Computed values

Within RPBE//r²SCAN+rVV10, the etch step F2(g) → F (on a further Si and a further Si) + F (on the site's own Si), with the surface's Si-Si parted (the first reaction of F2 near the Si-Si back bond of (*Ge)(*Si)SiF2; once the site has reacted with 1 F2; Ge in place of one of the site's Si neighbours) on fluorine-passivated Si(100)-2×1 surface with one fluorine atom on each dimer atom (lateral cell size: 1.18 nm²) (remark: not checked against measurements) is found to have an adsorption energy of the pre-reaction complex (negative if exothermic) of 0.17 eV and an E(product) − E(separated reactants) of -5.12 eV.

Within rev-vdW-DF2//r²SCAN+rVV10, the reaction O-MoCl4* + Si2H6 → O-MoHCl3* + SiH2(SiH3)Cl (ligand swap with a co-reactant; following O-H* + MoCl5 → O-MoCl4* + HCl; the grafted Mo is bonded to one O of the surface) on α-cristobalite SiO2(101) surface with a single-silanol density of 4.9 nm⁻² (1.63 nm² simulation cell) (remark: not checked against measurements) is found to have a precursor-state adsorption energy before reaction (negative = bound) of -0.30 eV, an energy change on going from the separated reactants to the separated products of 0.20 eV, a ΔE_rxn from the separated reactants to the adsorbed products, prior to desorption of -0.37 eV and a desorption energy of the gaseous product of 0.57 eV.